Computed values

Crystal, Space group, Case, Method, Remark, Result, observed
Bi₂O₂Te, "I4/mmm, #139", -, r2SCAN+D4, -, volume 20.1 Å³/atom, -
LaVO₃, "Pm3̄m, #221", at 2 GPa, DFT (PBE), doubtful, net magnetic moment 0.40 μB/atom, -
Be2Si, Fm-3m, "+1% biaxial strain in the (001) plane, other dimensions held", DFT-LDA, -, calculated band gap 0.00 eV, -
Zr₃TeSe₃S₂, "R3, #146", -, PET-OMAD-S (machine-learned potential), -, elastic constant C44 10.70 GPa; Poisson's ratio (Hill average) 0.191; longitudinal speed of sound in a polycrystal 3.209 km/s; transverse speed of sound in a polycrystal 1.983 km/s; elastic Debye temperature 222.6 K, -
TeMoO₆, "Pmm2, #25", -, DFT (PBE), -, lattice constant a 3.808 Å; lattice constant b 7.605 Å; lattice constant c 3.888 Å; density 4.713 g/cm³; mean distance to the nearest neighbour 1.865 Å, -
InGa₃Sb₄, "Amm2, #38", -, DFT (PBEsol), -, formation energy -0.09 eV/atom, -
Cd4GeSiO8, P3m1, -, mBJ, -, hole mass (harmonic mean over directions) 1.775 m_e, -
Cu₂InSb, "P4/mmm, #123", -, PET-OMat-S (machine-learned potential), -, lowest optical phonon at the zone centre (negative if imaginary) -58.49 cm⁻¹, -
hcp Gd, P63/mmc, -, DFT (PBEsol), -, net magnetic moment 7.63 μB/atom, saturation moment per atom 7.63 μB (hcp)
HfSnS₄, -, "2D sheet, on the lattice of TiSnS4", DFT (PBEsol), -, ionization energy 6.37 eV, -
HfZrO4, Pc, -, GW (G0W0@PBE), -, calculated smallest direct gap 5.767 eV, -
Ge₇Si, "Cmm2, #35", "+2% biaxial strain in the (001) plane, other dimensions held", DFT (PBEsol), -, "energy relative to the unstrained cell 9.408 meV/atom; mean in-plane stress, positive in tension 3.191 GPa", -
W₄Mn, "R3̄m, #166", at 4.5 GPa, DFT (PBE), -, volume 15.2 Å³/atom, -
MnSe, "Cmc2₁, #36", -, DFT (PBEsol), -, density 4.817 g/cm³; mean distance to the nearest neighbour 2.457 Å; lattice constant a 4.053 Å; lattice constant b 6.834 Å; lattice constant c 6.666 Å; mean distance from the Se site to its 4 nearest neighbours 2.466 Å, MnSe (Fm-3m): density 5.45 g/cm³
Hg₃S₂Se, "I4̄m2, #119", on the lattice of Cd3S2Se, PET-MAD-S 1.6 (machine-learned potential), -, shear modulus (Hill average) 10.36 GPa; Young's modulus (Hill average) 29.38 GPa; elastic constant C11 79.09 GPa; elastic constant C12 43.87 GPa; elastic constant C13 56.38 GPa; elastic constant C33 65.94 GPa, -
GeSiC₂, "R3m, #160", -, MS2, -, calculated band gap 0.58 eV, -